compound	case	method	remark	reaction enthalpy at 298 K [eV]
reaction Co(EtCp)2(g) + 2 SiH2Cl2(g) → CoSi2(s) + 2 cyclo[C(CHCH3)CHCHCHCH](g) + H2(g) + 4 HCl(g)	-	ωB97M(2) with measured sublimation enthalpies and rev-vdW-DF2's formation energy of the solid	the same calculation in ωB97M-V missed its lab check	4.70
the reaction Ir(CH2CHCH2)3(g) + 51/2 H2O2(g) → Ir(s) + 9 CO2(g) + 33 H2O(g)	-	ωB97M-V with measured sublimation enthalpies	this method missed its lab check	-84.92
formation of solid molybdenum from Mo(CH2CHCH2)4(g) and 2 H2(g) with release of 6 C2H4(g)	-	ωB97M(2) with measured sublimation enthalpies	the same calculation in ωB97M-V missed its lab check	0.32
the reaction MoH2Cp2(g) + 4 SiH3Cl(g) → MoSi2(s) + CpH(g) + 2 SiCl2(g) + 5/2 C2H2(g) + 13/2 H2(g)	-	ωB97M(2) with measured sublimation enthalpies and rev-vdW-DF2's formation energy of the solid	the same calculation in ωB97M-V missed its lab check	6.07
the reaction Ti(CH3)2Cp2(g) + 7/2 [Al(N(CH3)2)3]2(g) → Al3Ti(s) + 2 Al(N(CH3)2)2(CH3)(g) + 2 AlCp(g) + 17 CH3NCH2(g) + 17/2 H2(g)	-	ωB97M(2) with measured sublimation enthalpies and rev-vdW-DF2's formation energy of the solid	the same calculation in ωB97M-V missed its lab check	32.27
overall reaction Ti(C6H6)2(g) + 2 SiH3N(CH3)2(g) = TiSi2(s) + 2 C6H6(g) + 2 CH3NCH2(g) + 4 H2(g)	-	CCSD(T) with measured sublimation enthalpies and rev-vdW-DF2's formation energy of the solid	-	0.68
reaction Ti(N(CH3)2)3Cp(g) + 2 Al(CH3)2Cl(g) + 15/2 H2(g) → TiAl(s) + Al(CH3)Cl2(g) + 3 HCN(g) + 11 CH4(g)	-	ωB97M(2) with measured sublimation enthalpies and rev-vdW-DF2's formation energy of the solid	the same calculation in ωB97M-V missed its lab check	-3.21
the reaction WCl5(g) + 9/4 Si2H6(g) → WSi2(s) + 5/2 SiCl2(g) + 27/4 H2(g)	-	ωB97M(2) with measured sublimation enthalpies and rev-vdW-DF2's formation energy of the solid	the same calculation in ωB97M-V missed its lab check	-1.62
the reaction Ru(dmpd)2(g) + 14 HCOOH(g) → Ru(s) + 28 CO(g) + 25 H2(g)	dmpd: 2,4-dimethylpentadienyl	CCSD(T) with measured sublimation enthalpies	-	20.73
reaction Ta((CH3)3CN)(N(CH3)2)3(g) + 2 SiH3N(CH3)2(g) → TaSi2(s) + CH3C(CH2)CH3(g) + 4 CH3NCH2(g) + 2 HCN(g) + 15/2 H2(g)	-	ωB97M(2) with measured sublimation enthalpies and rev-vdW-DF2's formation energy of the solid	the same calculation in ωB97M-V missed its lab check	8.38
the reaction ScCp2Cl(g) + 11/2 [AlH(CH3)2]2(g) → Al3Sc(s) + 2 AlCp(g) + 5 Al(CH3)3(g) + AlCl(g) + 2 H2(g) + 7 CH4(g)	-	ωB97M-V with measured sublimation enthalpies and rev-vdW-DF2's formation energy of the solid	this method missed its lab check	3.51
the reaction 2 RuCl4(g) + 7/2 Si2H6(g) → Ru2Si3(s) + 4 SiCl2(g) + 21/2 H2(g)	-	ωB97M-V with measured sublimation enthalpies and rev-vdW-DF2's formation energy of the solid	this method missed its lab check	-10.71
reaction Co(CH2CHCH2)(CO)3(g) → Co(s) + C2H4(g) + 1/2 C2H2(g) + 3 CO(g)	-	ωB97M(2) with measured sublimation enthalpies	the same calculation in ωB97M-V missed its lab check	4.91
the reaction Ir(CH2CHCH2)3(g) + Al(CH3)3(g) → IrAl(s) + 6 C2H4(g)	-	ωB97M-V with measured sublimation enthalpies and rev-vdW-DF2's formation energy of the solid	this method missed its lab check	-0.40
reaction 15 AlH3(N(CH3)3)(g) + 2 IrF6(g) → Ir2Al9(s) + 6 AlHF2(g) + 15 N(CH3)3(g) + 39/2 H2(g)	-	ωB97M(2) with measured sublimation enthalpies and rev-vdW-DF2's formation energy of the solid	the same calculation in ωB97M-V missed its lab check	-31.02
reaction Ni(dmap)2(g) + 1/2 Si2H6(g) → NiSi(s) + 2 CH3N(CH3)CH2C(CH3)O(g) + 5/2 H2(g)	dmap: 1-dimethylamino-2-propoxide	ωB97M(2) with measured sublimation enthalpies and rev-vdW-DF2's formation energy of the solid	the same calculation in ωB97M-V missed its lab check	0.34